r²SCAN gives tetragonal AgPdRhF$_{6}$ in P4$_{2}$nm, tetragonal a splitting between the top valence band and the next same-spin band of 0.00 eV. r²SCAN+U predicts that KPbCeCl6 in P-31c has a splitting between the top valence band and the next same-spin band of 0.00 eV and a depth of the opposite-spin valence-band top below the VBM of 1.61 eV. r²SCAN+U gives Li3Fe(CO3)(PO4) in P21/m a splitting between the top valence band and the next same-spin band of 0.01 eV. r²SCAN+U predicts that γ-LiFeO$_{2}$ has a splitting between the top valence band and the next same-spin band of 0.00 eV.